compound & space group & case & method & result \\
\hline
C16H20Cl2CuN4O10 & P-1, No. 2 & - & r²SCAN+rVV10 & formation energy -0.20 eV/atom \\
Ba2AgPuO6 & I4/m & - & r²SCAN+U & energy above hull 0.0 meV/atom; density 7.52 g/cm³ \\
Pt8MgCa3 & R3m, No. 160 & - & r2SCAN & nearest neighbours (Pt–Pt) 2.66 Å; nearest neighbours (Ca–Pt) 3.08 Å; nearest neighbours (Mg–Pt) 3.09 Å \\
La4SiN2 & Cmcm, No. 63 & - & r2SCAN & states at the Fermi level per eV per atom of its element (La 5d) 0.72; states at the Fermi level per eV per atom of its element (La 4f) 0.072; states at the Fermi level per eV per atom of its element (Si 3p) 0.14; states at the Fermi level per eV per atom of its element (N 2p) 0.070 \\
Ag5SnSe6 & C2/m & - & r2SCAN & wavelength (dip in reflectance) 470 nm; reflectance (dip in reflectance) 23 % \\
VNiRhIr & Pmmm & - & r2SCAN & sizes of spin moments (with spin-orbit coupling, V) 0.35 μB; sizes of spin moments (with spin-orbit coupling, Ni) 0.50 μB; sizes of spin moments (with spin-orbit coupling, Rh) 0.30 μB; sizes of spin moments (with spin-orbit coupling, Ir) 0.23 μB; net spin moment (with spin-orbit coupling) 0.59 μB per formula unit \\
ZrZnSb2 & Amm2 & - & r2SCAN & permittivity at 633 nm (ε1) 6.7; permittivity at 633 nm (ε2) 20 \\
ordered CrSn0.5Ge0.5O4 & C2/m, No. 12 & Sn-119 Mossbauer data & r2SCAN & isomer shift against CaSnO3 or SnO2 (Sn) 0.10 mm/s; quadrupole splitting (Sn) -0.64 mm/s; field gradient Vzz (Sn) 6.88 ×10²¹ V/m²; field gradient's asymmetry (Sn) 0.91 \\
GaCo8Zr3 & P3m1, No. 156 & - & r2SCAN & mean Bader charge (Zr) 1.47 e; mean Bader charge (Co) -0.54 e; mean Bader charge (Ga) -0.11 e \\
In2Pt9Nb & P4/mmm, No. 123 & - & r2SCAN & elastic constant (C11) 314 GPa; elastic constant (C12) 192 GPa; elastic constant (C13) 191 GPa; elastic constant (C33) 305 GPa; elastic constant (C44) 97.0 GPa; elastic constant (C66) 105 GPa \\
Cu2BaS2 & I41/amd, No. 141 & - & r2SCAN & electrons per atom (filled shells, Ba 5p) 6.0; band centre from the valence band top (filled shells, Ba 5p) -12.71 eV; electrons per atom (filled shells, Cu 3d) 9.7; band centre from the valence band top (filled shells, Cu 3d) -1.44 eV; electrons per atom (filled shells, S 3p) 5.2; band centre from the valence band top (filled shells, S 3p) -2.88 eV \\
GaGe2Si & I-42d & - & HSE06 & calculated band gap 0.00 eV \\
FeZr2Hf6 & P-62m, No. 189 & - & r2SCAN & field gradient Vzz (Zr) -0.85 ×10²¹ V/m²; field gradient's asymmetry (Zr) 0.06; quadrupole coupling size (Zr) 3.62 MHz; highest NQR line (Zr) 1.08 MHz; field gradient Vzz (Fe) 7.03 ×10²¹ V/m²; field gradient's asymmetry (Fe) 0.00 \\
SiH2 & P21/m, No. 11 & - & r²SCAN+rVV10 & mean Bader charge (Si) 1.34 e; mean Bader charge (H) -0.67 e \\
C9H15GdO12 & Cc, No. 9 & - & r²SCAN+rVV10 & gap slope with pressure -81.1 meV/GPa; calculated gap slope with log volume 2.90 eV; calculated least direct gap slope with log volume 3.01 eV; log moment slope with log volume 0.00; hydrostatic bulk modulus 35.7 GPa \\
TaNpBa2O6 & C2/m, No. 12 & - & r²SCAN+U & sizes of spin moments (with spin-orbit coupling, Np) 3.20 μB \\
AlGa4Co & I4/mcm, No. 140 & - & r2SCAN & unscreened plasma energy of free electrons 2.94 eV; least unscreened plasma energy over polarisations 2.75 eV; lowest plasmon 15.63 eV; sunlight absorbed by an opaque piece 40 %; daylight through a 10 nm film 10 %; width of hyperbolic range 0.00 eV \\
RbLaF4 & Pnma & - & r2SCAN & bulk modulus 59 GPa \\
AgSb2TeS3 & R-3m, No. 166 & - & HSE06 & calculated band gap with spin-orbit coupling 0.00 eV \\
ZnMg4Ca2 & R-3m, No. 166 & - & r2SCAN & formation energy -0.06 eV/atom \\
Y2PTe & P63/mmc, No. 194 & - & r²SCAN+rVV10 & elastic constant (C11) 137 GPa; elastic constant (C12) 45.2 GPa; elastic constant (C13) 53.6 GPa; elastic constant (C33) 145 GPa; elastic constant (C44) 68.2 GPa \\
ordered Hf0.5Zr0.5Ru & Fm-3m, No. 225 & - & r2SCAN & mean Bader basin volume (Hf) 13.1 Å³; mean Bader basin volume (Zr) 12.8 Å³; mean Bader basin volume (Ru) 21.2 Å³ \\
CaTeO3 & Pnma & - & HSE06 & calculated least direct gap 4.74 eV; calculated band gap with spin-orbit coupling 4.67 eV; calculated least direct gap with spin-orbit coupling 4.72 eV \\
MoNi3Te4 & P-43m, No. 215 & - & r2SCAN & interband ε2 (0.5 eV) 16; interband ε2 (0.75 eV) 9.5; interband ε2 (1 eV) 7.9; interband ε2 (1.25 eV) 11; interband ε2 (1.5 eV) 19; interband ε2 (2 eV) 19 \\
Ga5ZnBa2 & Cmcm, No. 63 & - & r2SCAN & permittivity at 633 nm (ε1) 4.4; permittivity at 633 nm (ε2) 22 \\
RuCo2Zr3 & Cmmm, No. 65 & - & r2SCAN & interband ε2 (0.5 eV) 37; interband ε2 (0.75 eV) 21; interband ε2 (1 eV) 18; interband ε2 (1.25 eV) 17; interband ε2 (1.5 eV) 18; interband ε2 (2 eV) 19 \\
BaZnIn2Al & I-4m2 & - & r2SCAN & electrons per atom (filled shells, In 5p) 2.8; band centre from the Fermi level (filled shells, In 5p) -2.39 eV; electrons per atom (filled shells, Al 3p) 2.4; band centre from the Fermi level (filled shells, Al 3p) -2.97 eV \\
Sn2AlPt7 & I4/mmm, No. 139 & - & r2SCAN & reflectance (450 nm) 58 %; reflectance (550 nm) 58 %; reflectance (633 nm) 60 %; reflectance (650 nm) 60 % \\
CrIn3F6 & Fm-3m, No. 225 & - & HSE06 & sizes of the largest moments within atomic spheres (Cr) 2.44 μB \\
K2Y2TiS6 & C2/m & - & r²SCAN+rVV10 & distance to the next valence band 0.00 eV \\
La3CSb & P63/mmc, No. 194 & - & r²SCAN+rVV10 & magnetisation 0.078 T; spin polarisation at Fermi level 8 % \\
CuSb3P6O24 & R3, No. 146 & - & r2SCAN & field gradient Vzz (Cu) -0.156 ×10²¹ V/m²; field gradient's asymmetry (Cu) 0.00; quadrupole coupling size (Cu) 0.828 MHz; highest NQR line (Cu) 0.414 MHz \\